a mean-field microkinetic model on r2SCAN+rVV10//rev-vdW-DF2 (worse than guessing on published processes) gives thermal ALD of Ru on Ru(10-15) from Ru(EtCp)(dmpd), then O3, then H2 (doses: 10 Pa for 2 s then 100 Pa for 10 s then 100 Pa for 10 s, with 5 s purges, dmpd: 2,4-dimethylpentadienyl) (remark: this model missed its lab check; every site acts as a step edge in the model; the precursor already loosens a ligand as it lands; the model has no sink for the precursor's carbon, so any that stays limits growth; no sign that the precursor is stable) an atomic layer deposition window, upper temperature (scanned 50–400 °C) of 400 °C.

ωB97X-D3(BJ) gives the WBr₅···CH₃CH₂OH precursor complex on the gas-phase protolysis pathway to W(CH₃CH₂O)Br₄ + HBr (spin multiplicity 2) a r_H–Br (bond formed during the reaction) of 2.61 angstrom and a Mayer bond index of the H-Br bond that the reaction creates of 0.00.